one-shot HSE06 on r2SCAN+rVV10 orbitals and geometries predicts that a free-standing ZrO2 slab (parent phase: monoclinic P21/c, orientation: (-111), cation layers: 6) (1 Zr of the outermost cation layer replaced by Be, with 1 O vacancy, per 44 Å² cell, no adsorbates) (remark: not checked against measurements) has a Be incorporation energy per Be (wurtzite BeO in, monoclinic ZrO2 out) of 1.002 eV per Be.
one-shot HSE06 on r2SCAN+rVV10 orbitals and geometries predicts that a free-standing Hf0.5Zr0.5O2 slab (parent phase: monoclinic P21/c, orientation: (001), cation layers: 6) (Hf/Zr alternating planes, 2×1 cell, bare surfaces, 1 Be_Hf and 1 V_O per 53 Å² cell, dopants in the central layers) (remark: not checked against measurements) has a Be incorporation energy per Be (wurtzite BeO in, monoclinic HfO2 out) of 2.354 eV per Be.